DFT results

Within r2SCAN, Pt$_2$Sc$_2$Sn (No. 127) is found to have an interband imaginary permittivity ε″ at 0.5 eV of 40, an interband imaginary permittivity ε″ at 0.75 eV of 39, an interband imaginary permittivity ε″ at 1 eV of 45, an interband imaginary permittivity ε″ at 1.25 eV of 40, an interband imaginary permittivity ε″ at 1.5 eV of 29 and an interband imaginary permittivity ε″ at 2 eV of 18.
Within r2SCAN, Au$_4$Ba$_2$InZn$_3$ (No. 115) is found to have an interband imaginary permittivity ε″ at 3 eV of 6.0 and an interband imaginary permittivity ε″ at 5 eV of 5.4.
Within r2SCAN, La2CuAu3 (Pmm2) is found to have an interband imaginary permittivity ε″ at 0.5 eV of 60, an interband imaginary permittivity ε″ at 0.75 eV of 47, an interband imaginary permittivity ε″ at 1 eV of 38, an interband imaginary permittivity ε″ at 1.25 eV of 32, an interband imaginary permittivity ε″ at 1.5 eV of 20 and an interband imaginary permittivity ε″ at 2 eV of 6.6.
Within r2SCAN, Rh$_2$SbZr (No. 194) is found to have an interband imaginary permittivity ε″ at 3 eV of 21 and an interband imaginary permittivity ε″ at 5 eV of 10.